First-principles data

Calculations on Si4Ge3Sn (space group Cmm2, #35) with LAK (remark: doubtful) yield an extinction coefficient at 589 nm of 0.256. Calculations on Cs4MgCdSn2 (space group C2/m) with DFT-HSE06 yield a calculated band gap E_g of 0.7 eV. With r2SCAN+D3(BJ), we obtain for C6H18AlCl3N2 (space group Pnma, #62) (+2% uniaxial strain along [100], other dimensions held) an average electron effective mass of 1.13 m_0. With DFT-HSE06, we obtain for Na6CuS4 (space group P63mc) a maximum atom-resolved spin moment of 0.496 Bohr magnetons. Calculations on Pt12WMg3 (space group P4/mmm, #123) with SevenNet-l3i5 (machine-learned potential) yield a softest optical mode frequency at q = 0 (negative if unstable) of 41.92 1/cm. Calculations on PdPt2CoGe4 (space group Pm, #6) with PET-OMat-S (machine-learned potential) yield a softest optical mode frequency at q = 0 (negative if unstable) of 64.13 1/cm. Calculations on MgCa2GeN (space group P4/mmm, #123) with SOGGA yield a mean atomic volume of 19 Å³/atom. Calculations on ZnSiSbAs (space group I2_12_12_1, #24) with r2SCAN0 yield a calculated minimum direct band gap of 1.858 eV. With SevenNet-0 (machine-learned potential), we obtain for Hg4BeMgSe6 (space group P3m1, #156) (remark: without LO-TO splitting) an ω_max(Γ) of 468 1/cm. With HSE06+D3, we obtain for Te2Se (space group R3m) (at 1.5 GPa) a volumetric strain of -5.816 %. Calculations on Y2Pt3PdZn2 (space group P3m1) with r2SCAN+SOC yield a formation energy per atom of -1.0 eV per atom. Calculations on Al2GaAs3 (space group P3m1, #156) with DFT-HSE06 yield a mean atomic volume of 23 Å³/atom. Calculations on B4NP2As (space group Pmm2, #25) (at 1 GPa) with vdW-DF3-opt2 yield a mean atomic volume of 14 Å³/atom. With DFT-HSE06, we obtain for HfSrBaS4 (space group Cmmm, #65) an a of 6.966 Å, a b-axis length of 15.41 Å, a unit-cell edge length c of 6.967 Å, a ρ of 4.724 g/cm³, a mean nearest-neighbor separation of 2.632 Å and a shortest S–neighbor distance in the first coordination shell of 2.460 Å. With G0W0+BSE, we obtain for VS2H (space group R3m, #160) (+1% uniaxial strain along [1-100]) a lowest direct exciton binding energy of 0.145 eV, a lowest dipole-allowed exciton energy of 2.915 eV and a refractive index at 589 nm including excitonic effects of 3.983. With DFT-r2SCAN, we obtain for LiInO2 (space group P6_3/mmc, #194) (on the lattice of YLiO2) (remark: doubtful) a directionally averaged hole effective mass (harmonic mean) of 2.078 m_0. Calculations on carbon disulfide (space group Pnma, #62) with rev-vdW-DF2 yield a directionally averaged hole effective mass (harmonic mean) of 1.564 m_0. Calculations on LaBaNSe (space group Pca2_1, #29) with MACE-MPA-0 (machine-learned potential) yield a formation energy per atom of -1.6 eV per atom. Calculations on Al5PdFe4 (space group P4/mmm, #123) with DFT (LDA) yield a near-Fermi-level density of states (DOS, window half-width ≈ 0.2 eV) of 0.875 states/eV per atom, a spin polarization P close to the Fermi level of -51.76 % and a maximum atom-resolved spin moment of 0.779 Bohr magnetons. Calculations on VHf2Te6 (space group C2/m, #12) with AM05 (remark: doubtful: the run may have ended in a false, metastable or unconverged electronic or spin state) yield a magnetic moment of 0.0 μB/atom. With DFT-HSE06, we obtain for CaZrSiGeO7 (space group P1) (-1.6% biaxial strain in the (001) plane) a calculated band gap E_g of 6.5 eV. With DFT-PBEsol, we obtain for AlNaS2 (space group R-3m, #166) a calculated minimum direct band gap of 1.092 eV. Calculations on InCuBr4 (space group C2/m, #12) (-1.2% biaxial strain in the (100) plane) with rev-vdW-DF2 yield an E_strained − E_unstrained of 1.761 meV/atom and a ⟨σ_∥⟩ (tension positive) of -0.823 GPa. With DFT-r2SCAN, we obtain for V2La2Si3 (space group C2/m, #12) a Si-site bond distance averaged over the first neighbor shell of 2.493 Å. Calculations on AlTlFe (space group I4mm, #107) with WC (remark: doubtful: it includes the strain energy of another functional's geometry) yield a formation energy per atom of 0.3 eV per atom. Calculations on Sn5STe4 (space group R3m, #160) with DFT-r2SCAN yield a calculated band gap E_g of 0.3 eV. Calculations on IrLaSi (space group P2_13, #198) (at 1 GPa) with DFT-r2SCAN yield a near-Fermi-level density of states (DOS, window half-width ≈ 0.4 eV) of 0.353 states/eV per atom. Calculations on ZnCu2SiTe4 (space group Aem2, #39) with DFT-PBEsol yield a formation energy per atom of -0.1 eV per atom. With MGGAC, we obtain for Al2Se3S2 (space group Cm, #8) (+2% uniaxial strain along [010], other dimensions held) an average electron effective mass of 0.74 m_0. Calculations on GeBi6Te10 (space group R-3m, #166) (-3.6% biaxial strain in the (0001) plane, other dimensions held) with PET-MAD-S 1.6+D3(BJ) (machine-learned potential) yield an E_strained − E_unstrained of 22.94 meV/atom and a ⟨σ_∥⟩ (tension positive) of -3.328 GPa. Calculations on TaPb2ScO6 (space group P4/mbm, #127) (-1% uniaxial strain along [100]) with DFT-PBEsol yield an E_strained − E_unstrained of 0.965 meV/atom and a uniaxial tensile stress (negative in compression) of -2.167 GPa. With DFT-PBEsol, we obtain for Cu2PtMn (space group P4/mmm, #123) an incompressibility of 181 GPa.